Computed values

We ran r2SCAN meta-GGA on intermetallic ZrMn2Fe4Al6 [Immm] and found that its cell volume per atom is 14.0 Å³/atom.

When potassium sodium oxide (KNa5O3) [Imm2] is calculated with HSE06 hybrid DFT, the formation energy is -1.12 eV atom⁻¹.

When Eu(OH)Cl [P6_3mc] is calculated with DFT (PBE), the maximum magnetic moment on an individual atom is 6.69 Bohr magnetons, the volume magnetization μ0M is 1.10 T and the E(lowest non-FM order) − E(FM) is 1 meV per magnetic atom.

We ran HSE06 hybrid DFT on CaBiO2Br [I4mm] and found that its calculated E_gap is 3.20 eV.

When TlOs(SO4)2 [C2/m] is calculated with r2SCAN meta-GGA, the total magnetic moment per atom is 0.00 μB/atom.

We ran r2SCAN meta-GGA on intermetallic ScRuPdAl [F-43m] and found that its cell volume per atom is 15.1 Å³/atom.

We ran DFT (PBE) on cesium barium chloride (CsBa2Cl5) [I4/mcm] and found that its formation energy is -2.44 eV atom⁻¹.

We ran r2SCAN meta-GGA on manganese cobalt nickel germanide (Mn2Co3NiGe2) [P-4m2] and found that its theoretical density is 8.67 g/cm³, its energy relative to the most stable decomposition products is -17 meV atom⁻¹, its E_coh is 4.43 eV atom⁻¹ and its density of states at the Fermi energy is 0.20 per eV per atom.

We ran r2SCAN+U on vanadium(II) fluoride [P4_2/mnm] and found that its conduction band edge spin splitting is 0.00 eV.

When Ti2O3(SO4) [F222] is calculated with HSE06 hybrid DFT, the calculated E_gap is 5.14 eV.

When intermetallic RhPdGa [Pnma] is calculated with r2SCAN meta-GGA, the theoretical density is 10.93 g/cm³, the energy relative to the most stable decomposition products is 12 meV atom⁻¹, the E_coh is 4.68 eV atom⁻¹ and the density of states at the Fermi energy is 0.54 per eV per atom.

When manganese cobalt iridium silicide (MnCoIrSi) [R-3m] is calculated with r2SCAN meta-GGA, the theoretical density is 11.31 g/cm³, the energy relative to the most stable decomposition products is 19 meV atom⁻¹, the E_coh is 5.48 eV atom⁻¹ and the density of states at the Fermi energy is 0.33 per eV per atom.